Ni (space group Fm-3m, No. 225), cadmium as a solute on the (111) face, surface: unreconstructed (557), step type: A, terrace width: 12.0 Å, step length per Cd: 7.3 Å, substitution site: step-edge Ni
functional: RPBE on rescaled PBEsol geometries
local magnetic moment on Cd: 0.0 μ_B